Computed values

Calculations on an O atom (neighbours Zn at 1.96 Å (which has 4 O), Zn at 1.98 Å (4 O), In at 2.19 Å (6 O), In at 2.22 Å (4 O); 2.51 Å from the defect) at an O vacancy (charge 0; the missing O was bonded to 2 In and 1 Zn; nearest metals In at 1.6 Å, In at 1.7 Å, Zn at 2.2 Å, Ga at 3.2 Å and Zn at 3.3 Å) in amorphous InGaZnO4 of low density (5.24 g/cm³) with r2SCAN with a full core hole (remark: such values missed their lab check; a learned potential made the glass) yield a chemical shift of the O K absorption edge onset vs. the same atom with the defect absent of -0.16 eV and an O K-edge XAS spectral centroid relative to that of the same atom in the absence of the defect of -0.10 eV.
Calculations on an O atom (of a hydroxyl; neighbours Zn at 2.02 Å (which has 5 O), Zn at 2.03 Å (4 O), In at 2.45 Å (6 O); H at 0.973 Å; 0.97 Å from the defect) at interstitial H (charge +1; as a hydroxyl; nearest metals Zn at 2.4 Å, In at 2.5 Å, Zn at 2.5 Å, In at 2.6 Å and In at 2.6 Å) in non-crystalline In–Ga–Zn oxide with [In]:[Ga]:[Zn] = 4:2:3 with LAK with a full core hole on r2SCAN geometries (remark: such values missed their lab check; a learned potential made the glass) yield a chemical shift of the O K absorption edge onset vs. the same atom with the defect absent of 1.93 eV and an O K-edge XAS spectral centroid relative to that of the same atom in the absence of the defect of 1.15 eV.